We ran DFT-PBEsol on the (110) face of InBN2 in No. 122 (9.5 Å thick film) and found that its electron affinity (EA) is 4.19 eV.